Simulation summary

crystal, space group, system, expt., method, result
Tl2HgSn3Cl8, R3m, -, -, r2SCAN+rVV10, field gradient Vzz (Hg) -5.46 ×10²¹ V/m²; field gradient's asymmetry (Hg) 0.00; quadrupole coupling size (Hg) 51.1 MHz; highest NQR line (Hg) 25.5 MHz
alpha-Na2Si2O5, -, evaluated at temperature T = 300 K, -, r²SCAN, lattice thermal conductivity 3.6 W/(m K); isotopically pure lattice thermal conductivity 3.6 W/(m K); lattice thermal conductivity in 100 nm grains 2.9 W/(m K); lattice thermal diffusivity 1.7 mm²/s; heat capacity weighted anharmonic linewidth percent of frequency 2.9
ordered W0.5Mo0.5Mn2, F-43m, -, -, r2SCAN + spin-orbit coupling, "orbital moments (spins along a, Mn) 0.021 μB; orbital moments (spins along b, Mn) 0.013 μB"
Hf6IrN, P-1, -, -, r²SCAN, field gradient Vzz (Ir) 22.4 ×10²¹ V/m²; field gradient's asymmetry (Ir) 0.31; quadrupole coupling size (Ir) 442 MHz; highest NQR line (Ir) 225 MHz
SrWON2, P1, "C substitutional on N (C_{N}), position 1a, x/a = 1.0, y/b = 0.03, z/c = 0.5", -, r2SCAN with HSE06 band edges, unpaired electrons (charge +1) 2
LaIrAs2, R-3m, -, -, r²SCAN, quadrupole coupling size (Ir) 90.0 MHz; highest NQR line (Ir) 45.0 MHz
SrTaO2N, Cc, -, -, r²SCAN, rms displacement along one axis at 0 K (Sr) 0.041 Å; rms displacement along one axis at 0 K (Ta) 0.026 Å; rms displacement along one axis at 0 K (O) 0.059 Å; rms displacement along one axis at 0 K (N) 0.057 Å
LiMg2OsH7, P6_3/mmc, 189Os Mössbauer spectrum, -, r²SCAN, quadrupole coupling (Os) -0.16 mm/s; field gradient Vzz (Os) -0.23 ×10²¹ V/m²; field gradient's asymmetry (Os) 0.00
FeRh2Pt8, C2/m, -, -, r2SCAN + spin-orbit coupling, magnetic anisotropy constant 1.90 MJ/m³; magnetic anisotropy energy 1.9 meV per magnetic atom; magnetic anisotropy field 8.9 T; magnetic hardness parameter 2.89; bound on the energy product 57 kJ/m³
V3Fe2Al2, R-3m, -, -, r2SCAN + spin-orbit coupling, magnetic anisotropy constant -0.15 MJ/m³; magnetic anisotropy energy -0.017 meV per magnetic atom
Na2Ti6O13, C2/m, geometry optimized with r2SCAN, band gap 3.5 eV (powder), "G0W0 and the Bethe-Salpeter equation, for the lowest exciton, which may be dark or indirect", calculated optical gap 3.81 eV
KNiGa2(PO4)3·2H2O, C2/c, evaluated at temperature T = 300 K, -, r2SCAN+U, lattice thermal conductivity within one 100 nm grain (a) 1.3 W/(m K); lattice thermal conductivity within one 100 nm grain (b) 1.0 W/(m K)